First-principles data

formula  space group  theory  result
BaCoIrAs₂  I-4m2  r2SCAN  field gradient Vzz (Co) 0.34 ×10²¹ V/m²; field gradient's asymmetry (Co) 0.17
Sr₂RhPt₃Sb₄  P-4m2  r2SCAN  field gradient Vzz (Rh) 1.03 ×10²¹ V/m²
Cu₃AuF₈  P-1  r2SCAN+U  field gradient Vzz (Au) -10.4 ×10²¹ V/m²; field gradient's asymmetry (Au) 0.72; quadrupole coupling size (Au) 137 MHz; highest NQR line (Au) 74.4 MHz
Ba₄Pt  P2/m  r2SCAN+rVV10  field gradient Vzz (Pt) -9.40 ×10²¹ V/m²; field gradient's asymmetry (Pt) 0.07
Ba2IrO4  I41/acd  r2SCAN  field gradient Vzz (Ir) -12.4 ×10²¹ V/m²; field gradient's asymmetry (Ir) 0.00
La₂IrPtZn  P4/nmm  r2SCAN  field gradient Vzz (Ir) 12.8 ×10²¹ V/m²; field gradient's asymmetry (Ir) 0.00; quadrupole coupling size (Ir) 253 MHz; highest NQR line (Ir) 127 MHz; field gradient Vzz (Pt) -12.8 ×10²¹ V/m²; field gradient's asymmetry (Pt) 0.00
Mg₂Hf₃Pt₃  P6₃/mcm  r2SCAN  field gradient Vzz (Hf) -10.6 ×10²¹ V/m²; quadrupole coupling size (Hf) 866 MHz; highest NQR line (Hf) 168 MHz; field gradient Vzz (Pt) 12.4 ×10²¹ V/m²
Sr₂PtGa  P2₁/m  r2SCAN  field gradient Vzz (Pt) -18.2 ×10²¹ V/m²; field gradient's asymmetry (Pt) 0.40
ScPt2Ge  Cmcm  r2SCAN  field gradient Vzz (Pt) 18.7 ×10²¹ V/m²; field gradient's asymmetry (Pt) 0.64
Sc₂PtSi₂  P4/mbm  r2SCAN  field gradient Vzz (Pt) -12.2 ×10²¹ V/m²; field gradient's asymmetry (Pt) 0.00
Ba₄IrSn  C2/c  r2SCAN  field gradient Vzz (Ir) -19.9 ×10²¹ V/m²; field gradient's asymmetry (Ir) 0.08; quadrupole coupling size (Ir) 392 MHz; highest NQR line (Ir) 196 MHz
HfTiIr₂  Cmcm  r2SCAN  field gradient Vzz (Ir) -4.85 ×10²¹ V/m²; field gradient's asymmetry (Ir) 0.34; quadrupole coupling size (Ir) 95.7 MHz; highest NQR line (Ir) 48.8 MHz
VIrB₃  Cmcm  r2SCAN  field gradient Vzz (Ir) -4.74 ×10²¹ V/m²; field gradient's asymmetry (Ir) 0.52
YPtAu₂  I-4m2  r2SCAN  field gradient Vzz (Pt) -0.48 ×10²¹ V/m²; field gradient's asymmetry (Pt) 0.00
Y₂AuSi₂  C2/m  r2SCAN  field gradient Vzz (Au) 16.5 ×10²¹ V/m²; field gradient's asymmetry (Au) 0.17; quadrupole coupling size (Au) 218 MHz; highest NQR line (Au) 110 MHz
Mg2MoPt9  P4/mmm  r2SCAN  field gradient Vzz (Mo) 0.87 ×10²¹ V/m²
Sr₂NiAuP₂  P-6m2  r2SCAN  field gradient Vzz (Au) 52.1 ×10²¹ V/m²; field gradient's asymmetry (Au) 0.00
PtCu₂Au  Pmmm  r2SCAN  field gradient Vzz (Au) 13.0 ×10²¹ V/m²; field gradient's asymmetry (Au) 0.90; quadrupole coupling size (Au) 171 MHz; highest NQR line (Au) 96.6 MHz
Sr₃Au₂Sn  P4/mmm  r2SCAN  field gradient Vzz (Au) 5.52 ×10²¹ V/m²; field gradient's asymmetry (Au) 0.00; quadrupole coupling size (Au) 73.0 MHz; highest NQR line (Au) 36.5 MHz
NdIrP  I4₁md  r2SCAN  field gradient Vzz (Ir) 39.2 ×10²¹ V/m²; field gradient's asymmetry (Ir) 0.19; quadrupole coupling size (Ir) 773 MHz; highest NQR line (Ir) 389 MHz; field gradient's asymmetry (P) 0.53
K₂Na₂HgP₂  R-3m  r2SCAN+rVV10  field gradient Vzz (Hg) -76.8 ×10²¹ V/m²; field gradient's asymmetry (Hg) 0.00; quadrupole coupling size (Hg) 719 MHz; highest NQR line (Hg) 359 MHz
PdPt₄Au₂  Cmmm  r2SCAN  field gradient Vzz (Au) 2.60 ×10²¹ V/m²; field gradient's asymmetry (Au) 0.42
LiCeZr2N4  Cmcm  r2SCAN  field gradient Vzz (Li) -0.03 ×10²¹ V/m²; field gradient Vzz (Zr) -2.90 ×10²¹ V/m²; field gradient's asymmetry (Zr) 0.69; quadrupole coupling size (Zr) 12.3 MHz; highest NQR line (Zr) 3.43 MHz
SmOs₂Si₂  I4/mmm  r2SCAN  field gradient Vzz (Os) 18.2 ×10²¹ V/m²; field gradient's asymmetry (Os) 0.00; quadrupole coupling size (Os) 379 MHz; highest NQR line (Os) 189 MHz